Simulation summary

crystal & space group & system & theory & remark & result & measured \\
\hline
hexagonal IrPdGe & P$\bar{6}$2m & - & MS2 & - & electronic DOS in a window of about ±0.2 eV centered on the Fermi energy 0.659 states/eV per atom & - \\
TaSSe & - & nanosheet & PBEsol & - & electronic DOS in a window of about ±0.2 eV centered on the Fermi energy 0.789 states/eV per atom & - \\
tetragonal ZrHfN$_2$ & P4/mmm & - & PBEsol & - & electronic DOS in a window of about ±0.2 eV centered on the Fermi energy 0.299 states/eV per atom; ⟨v$_F$⟩ 10.45 10⁵ m/s; arithmetic mean of the Voigt and Reuss shear moduli 169.0 GPa; VRH Young's modulus 422.2 GPa; stiffness matrix element C11 502.3 GPa; stiffness matrix element C12 238.5 GPa & - \\
MnHg2Sn2 & Fmmm & - & WC & - & electronic DOS in a window of about ±0.2 eV centered on the Fermi energy 0.370 states/eV per atom; spin polarization near E$_F$ 51.15 %; maximum spin magnetic moment on a single atom 1.110 μ_B & - \\
ε-Fe & - & uniaxial strain ε = -3% along [11$\bar{2}$0] & PBE & doubtful & electronic DOS in a window of about ±0.2 eV centered on the Fermi energy 1.269 states/eV per atom; ⟨v$_F$⟩ 3.634 10⁵ m/s; strain energy per atom 14.93 meV per atom; longitudinal stress in uniaxial tension (+) or compression (−) -15.88 GPa & - \\
fluorite-type IrO$_2$ & - & - & r2SCAN+D3(BJ) & - & electronic DOS in a window of about ±0.2 eV centered on the Fermi energy 0.456 states/eV per atom; ⟨v$_F$⟩ 4.683 10⁵ m/s; total energy with respect to the rutile-type structure 460.4 meV per atom & - \\
tetragonal MoReS$_6$ & P4/m & - & RPBE+SOC & - & electronic DOS in a window of about ±0.2 eV centered on the Fermi energy 0.357 states/eV per atom & - \\
YNi2Si2 & I4/mmm & +2.25% biaxial strain in the (001) plane & PBE & - & electronic DOS in a window of about ±0.2 eV centered on the Fermi energy 0.566 states/eV per atom & - \\
L12 Fe$_3$Ni & Pm$\bar{3}$m & uniaxial strain ε = +0.5% along [001] & WC & - & electronic DOS in a window of about ±0.2 eV centered on the Fermi energy 1.426 states/eV per atom; ⟨v$_F$⟩ 2.565 10⁵ m/s; spin polarization near E$_F$ 21.61 %; maximum spin magnetic moment on a single atom 1.778 μ_B & - \\
Ca2HfSnTe6 & P-3m1 & at 3 GPa & optB86b-vdW & - & electronic DOS in a window of about ±0.2 eV centered on the Fermi energy 0.521 states/eV per atom & - \\
trigonal CoZr$_3$Ni$_2$Si$_3$ & P3m1 & - & r2SCAN+rVV10 & - & electronic DOS in a window of about ±0.2 eV centered on the Fermi energy 0.540 states/eV per atom & - \\
trigonal Si$_2$GeSn & P3m1 & uniaxial strain ε = +1.6% along [11$\bar{2}$0] & LDA & - & electronic DOS in a window of about ±0.2 eV centered on the Fermi energy 0.069 states/eV per atom & - \\
orthorhombic MgAgCu & Imma & uniaxial strain ε = -1% along [010] & PBEsol & - & electronic DOS in a window of about ±0.2 eV centered on the Fermi energy 0.397 states/eV per atom; strain energy per atom 0.403 meV per atom; longitudinal stress in uniaxial tension (+) or compression (−) -0.824 GPa & - \\
rock-salt HfN & Fm-3m & on the lattice of ScN & PW91 & - & electronic DOS in a window of about ±0.2 eV centered on the Fermi energy 0.307 states/eV per atom; ⟨v$_F$⟩ 10.78 10⁵ m/s; arithmetic mean of the Voigt and Reuss shear moduli 163.8 GPa; VRH Young's modulus 413.8 GPa; stiffness matrix element C11 637.8 GPa; stiffness matrix element C12 118.2 GPa & unstrained HfN (Fm-3m): Young's modulus 420 GPa (ceramic, 298 K, 5% porosity); unstrained HfN (cubic, Fm-3m): shear modulus 202 GPa; unstrained HfN (rock salt, Fm-3m): C11 679 GPa, C12 119 GPa \\
trigonal TaMoS$_3$Se & P3m1 & uniaxial strain ε = +2% along [1$\bar{1}$00] & LDA & - & electronic DOS in a window of about ±0.2 eV centered on the Fermi energy 0.435 states/eV per atom; strain energy per atom 4.188 meV per atom; longitudinal stress in uniaxial tension (+) or compression (−) 3.700 GPa & - \\
cubic AgIn & Pm$\bar{3}$m & - & PBEsol & - & electronic DOS in a window of about ±0.2 eV centered on the Fermi energy 0.385 states/eV per atom; stiffness matrix element C11 62.81 GPa; stiffness matrix element C12 75.26 GPa; stiffness matrix element C44 1.42 GPa & - \\